DFT results

[PBEsol on r²SCAN+rVV10 geometries] (001)-oriented polar orthorhombic Hf0.5Zr0.5O2 (space group Pca2_1) between short-circuited (110)-oriented molybdenum electrodes, 8 cation planes thick, ordered alloy, bcc Mo strained to fit the film, abrupt single-domain model, polarization counted from cubic fluorite, with 1/2 O removed and 1/2 F added for each outermost cation at its top interface, at the bottom electrode (remark: the same calculation in r2SCAN+rVV10 missed its lab check; includes any change in the interface's bonding): change in electron Schottky barrier height on polarization reversal (P away from minus toward the electrode) = 0.20 eV